* K3As (potassium arsenide) (space group Fm-3m): DFT (LDA) wavenumber of the lowest-lying optical phonon at the Brillouin zone centre (negative if imaginary) 70.25 cm⁻¹
* HfNb3Si4 (space group Pmmm): PET-OMAD-S (machine-learned potential) wavenumber of the lowest-lying optical phonon at the Brillouin zone centre (negative if imaginary) -62.57 cm⁻¹
* NaSr2Ta3O10 (space group P4/mmm): DFT-PBE wavenumber of the lowest-lying optical phonon at the Brillouin zone centre (negative if imaginary) -113.0 cm⁻¹
* Cr2In (space group I4/mmm): DFT (LDA) wavenumber of the lowest-lying optical phonon at the Brillouin zone centre (negative if imaginary) 162.0 cm⁻¹